{"compound": "cubic Si", "space_group": "No. 227", "system": "magnesium replacing silicon at the Shockley partial of 90° character, Burgers vector 1/6⟨112⟩, line along ⟨110⟩, glide plane (111), core structure: glide set, with the double-period reconstruction, one defect per 15.4 Å of line", "method": "r2SCAN", "remark": "this method missed its lab check", "binding energy to the dislocation (positive if they attract, Fermi level at mid-gap, charge 0 at the core and -1 in the bulk) [eV]": 1.10, "binding energy to the dislocation (positive if they attract, charge +1) [eV]": 1.17, "binding energy to the dislocation (positive if they attract, charge 0) [eV]": 1.21, "binding energy to the dislocation (positive if they attract, charge -1) [eV]": 1.01, "binding energy to the dislocation (positive if they attract, charge -2) [eV]": 1.01}